With r²SCAN, we obtain for Tm$_2$GeS (R-3m) a bulk modulus of 78 GPa.